[DLPNO-CCSD(T)/CBS//B3LYP-D4 plus ωB97M-V/SMD solvation] Si-Ge bond breaking by H2O in the water-solvated SiH2(GeH3)-GeH3 cluster model of SiGe, 1 further explicit water, in pure water, an alternative to the lowest path found, direct path with no adduct (remark: this method missed its lab check; ωB97M-V's barriers for Ge and SiGe are far above those from measured etch rates): Gibbs energy barrier at 25 °C (largest rise from the reactants or any minimum reached first) = 161.3 kJ/mol
[ωB97M-V/SMD//B3LYP-D4] aqueous cleavage of the Ge-Si bond of Ge(OH)2-Si on an edge of a ten-atom cage cut from silicon and capped with H, as on a (100) face, with Si elsewhere (a cluster model of SiGe) by HF2⁻, plus 3 explicit H2O, etchant conc. 1 M, proceeding associatively (remark: this method missed its lab check; ωB97M-V's barriers for Ge and SiGe are far above those from measured etch rates): Gibbs energy barrier at 25 °C (largest rise from the reactants or any minimum reached first) = 122.3 kJ/mol, log10 of the Eyring rate per bond in s⁻¹ (25 °C, 1 mol/L of etchant) = -8.6, log10 of the second-order Eyring rate constant per bond in L mol⁻¹ s⁻¹ (25 °C, dilute limit) = -8.6
[r²SCAN-D4/SMD//B3LYP-D4] Ge-H oxidation of Ge(GeH3)2F-H (Ge cluster model) by H2O2(aq), microsolvated by 3 additional waters, etchant at 1 mol L⁻¹, alternative to the lowest-energy path found, oxidation in a single step (remark: this method missed its lab check; ωB97M-V's barriers for Ge and SiGe are far above those from measured etch rates): Gibbs energy barrier at 25 °C (largest rise from the reactants or any minimum reached first) = 111.4 kJ/mol
[ωB97M-V/C-PCM//B3LYP-D4] wet-etch step in which F⁻, with NH4⁺ present, breaks the Si-Si bond of SiH2-Si on an edge of a ten-atom silicon cluster terminated by H (cluster model of the (100) Si face), in aqueous solution, explicit solvation by 3 extra waters, 1 molar etchant in preassociated form, associative channel (remark: this method missed its lab check): Gibbs energy barrier at 25 °C (largest rise from the reactants or any minimum reached first) = 96.6 kJ/mol, log10 of the Eyring rate per bond in s⁻¹ (25 °C, 1 mol/L of preassociated etchant) = -4.1